Calculated properties

CaFe₄V₂O₁₂ in P6₃/mmc, no. 194 was studied in r²SCAN+U, where its bulk elastic modulus equals 134 GPa. Ti8Fe16AlSi7 in Fm-3m was studied in DFT-r2SCAN, where its bulk elastic modulus equals 246 GPa.